DFT (r2SCAN) run on Fe2CoNi (#225) finished: maximum atomic magnetic moment μ_max = 3.13 μ_B, saturation magnetization = 2.24 T, Fermi-level spin polarization magnitude = 79 %, min(E_non-FM) − E_FM = 166 meV per magnetic atom
DFT (r2SCAN) run on Dy2PbN (#194) finished: atomic volume = 21.1 Å³ per atom
DFT (r2SCAN) run on Ba4Pb3Ti4Nb4O24 (P-43m) finished: ΔE_f = -2.93 eV per atom
hybrid DFT (HSE06) run on Cs2CdGeTe4 (#29) finished: computed minimum vertical gap between the valence and conduction bands = 1.83 eV